First-principles data

Formula  Space group  Case  Theory  Remark  Principal ¹H hyperfine value (smallest in size) [MHz]  Principal ¹H hyperfine value (middle in size) [MHz]  Principal ¹H hyperfine value (largest in size) [MHz]
3C-SiC  F-43m  P on Si's site next to interstitial H, 3C polytype, charge +1, spin 1/2, about C3v symmetry, nucleus: H with 1 C at 1.09 Å and 1 P at 1.72 Å, part of the defect, 1.72 Å from the atom with the most spin  DFT-HSE06  this charge is never the stable one  12.4  -31.0  -31.0